Y6Mg2AlIn3 in I4mm / HSE06 / formation enthalpy: -0.45 eV/atom
ordered CdS0.25Te0.75 in Amm2 / LDA / formation enthalpy: -0.41 eV/atom
Sc3Ru2Au in P4/mmm / LDA / formation enthalpy: -0.71 eV/atom
CaNb2Ru3 in P4/mmm / OFR2 / formation enthalpy: -0.19 eV/atom
PdNiAgIn2 in P3m1 / LDA / formation enthalpy: -0.24 eV/atom
Ta3PtB4 in Pmmm / HSE06 (remark: doubtful: it includes the strain energy of another functional's geometry) / formation enthalpy: -0.80 eV/atom
Pb3CdSn2S6 in Amm2 / rSCAN (remark: doubtful: it includes the strain energy of another functional's geometry) / formation enthalpy: -0.57 eV/atom
ordered Ba0.5Ca0.5 in R-3m / HSE06 (remark: doubtful: it includes the strain energy of another functional's geometry) / formation enthalpy: 0.06 eV/atom
Rb3K3TeS2Se3 in R3 / HSE06 / formation enthalpy: -1.01 eV/atom
Mo6GeSi2 in P-62m / r2SCAN / formation enthalpy: -0.14 eV/atom
LiZnPO4 in I-4 / SevenNet-l3i5+D3(BJ) (machine-learned potential) / formation enthalpy: -2.17 eV/atom
Sr2FeCuO6 in R-3 / r2SCAN (remark: doubtful) / formation enthalpy: -1.92 eV/atom
CaGa2Te4 in P-42m / PET-OMat-S (machine-learned potential) / formation enthalpy: -0.59 eV/atom
BaRaPb2F8 in P4/mmm / optB88-vdW (remark: doubtful: it includes the strain energy of another functional's geometry) / formation enthalpy: -3.33 eV/atom
YLu3B4 in Cm / HSE06 / formation enthalpy: -0.43 eV/atom
MgZrAg in P4/nmm / PET-OMat-S (machine-learned potential) / formation enthalpy: -0.15 eV/atom
VTiCN in I4_1md / mBEEF / formation enthalpy: -1.09 eV/atom
LiAu2Si in Fm-3m / r2SCAN-L / formation enthalpy: -0.18 eV/atom
CaMg3C6 in Pm / PBEsol+D3(BJ) (remark: doubtful: it includes the strain energy of another functional's geometry) / formation enthalpy: 0.14 eV/atom
CuAgN2C2O2 in C2/m / MACE-MPA-0+D3(BJ) (machine-learned potential) (remark: doubtful: it relaxed to a cell whose proportions differ from the given one's by over 8%) / formation enthalpy: 0.27 eV/atom
MgGaAl in I4mm / PBEsol / formation enthalpy: -0.03 eV/atom
Ti6ZnTe2 in P-62m / PET-OMAD-S (machine-learned potential) / formation enthalpy: -0.43 eV/atom
ordered Ta0.5Nb0.5Mo2 in P-3m1 / HSE06 (remark: doubtful: it includes the strain energy of another functional's geometry) / formation enthalpy: -0.10 eV/atom
W2VSi2Ge in Cmmm / LAK (remark: doubtful: it includes the strain energy of another functional's geometry) / formation enthalpy: 0.25 eV/atom